formula; space group; method; cell volume per atom [Å^3/atom]
Y3PbC; Pm-3m; PET-MAD-S 1.6 (machine-learned potential); 23.7